formula; space group; functional; result
TlSrPuCl6; P-31c; HSE; calculated minimum vertical gap between the valence and conduction bands 3.63 eV
HfTiNb2C4; P2/m; r²SCAN; "dip position in the reflection spectrum 640 nm; reflectance at the local minimum of the reflection spectrum 31 %"
WFe2Ni; I-4m2; r²SCAN; "volume-normalised absorption cross-section of a small spherical particle in water over 400–700 nm 7.7 μm²/μm³; volume-normalised absorption cross-section of a small spherical particle in water over 700–1350 nm 3.8 μm²/μm³"
Y2Zn4Ga3Al; P-4m2; r²SCAN; "shear modulus G 56.1 GPa; tensile modulus 139 GPa; ν 0.24; density ρ 6.26 g/cc; bulk modulus 88.2 GPa; universal anisotropy index A^U 0.09"